Simulation summary

Compound	Space group	Method	Remark	ΔEf [eV per atom]
CdZn3SSe3	P3m1	vdW-DF2	doubtful: it includes the strain energy of another functional's geometry	-0.7
Sn3Se2I2	#12	AM05	doubtful: it includes the strain energy of another functional's geometry	-0.5
K2Al2P2S	#12	GGA-PBEsol	-	-0.8
barium cadmium gallium oxide Ba2CdGa2O6	#12	GGA-PBEsol	-	-2.0
titanium zirconium lead selenide TiZrPbSe6	#146	optB88-vdW	doubtful: it includes the strain energy of another functional's geometry	-0.9
indium thallium selenide InTlSe2	#160	AM05	-	-0.4
intermetallic TiPtCuIn	#216	GGA-PBEsol	-	-0.5
Na2AsF5	#107	HSE	-	-2.4
ordered Hg0.2Zn0.8S0.8Te0.2	#160	r²SCAN	-	-0.7
ZnCdHg2SeTe3	Pmm2	LDA	-	-0.3
intermetallic Ti3Ni2Ga	#123	BEEF-vdW	-	-0.4
GeSiS2Se2	C2	r²SCAN	-	-0.5
Sr3AsSb	#59	SCAN+rVV10	-	-1.2
SrS3	Aea2	GGA-PBEsol	-	-1.1
intermetallic LaAuAl	#44	rVV10	doubtful: it includes the strain energy of another functional's geometry	-0.8
intermetallic RhCu2Ga	#123	GGA-PBEsol	-	-0.3
Hf6Al3CN2	#12	GGA-PBEsol	-	-1.0
CuSiS3	Pmma	PBEsol+D3(BJ)	doubtful: it includes the strain energy of another functional's geometry	-0.4
palladium gold gallium phosphide Pd4AuGaP	#123	GGA-PBEsol	-	-0.5
ordered Cs0.5K0.5CdAs0.25P0.75	#8	GGA-PBEsol	-	-0.4
K2CuCl	Cmcm	GGA-PBEsol	-	-0.8
Cs2Rb2OI2	#139	r2SCAN+D3(BJ)-ATM	-	-1.7
intermetallic BaMg2Bi2	#139	r²SCAN	-	-0.8
ordered In0.25Ga0.5Al0.25Sb	#38	GGA-PBEsol	-	-0.1
SnInPSe	P3m1	r2SCAN+rVV10	-	-0.3
NbPt2Se3Te3	P3m1	HSE06+D3(BJ)	-	-0.5
ordered Ga0.5Al0.5As	#25	r²SCAN	-	-0.5
intermetallic YTi2Fe3	#123	PET-OMat-S (machine-learned potential)	-	-0.1
Cs2TeCl4Br2	#139	PET-OMat-S (machine-learned potential)	-	-1.4
intermetallic ReNi2	#63	r²SCAN	-	0.0
Sc2SbSe	#123	HSE	doubtful: it includes the strain energy of another functional's geometry	-1.4
ordered Zr0.25Ti0.75C	#47	PET-OMat-S (machine-learned potential)	-	-0.8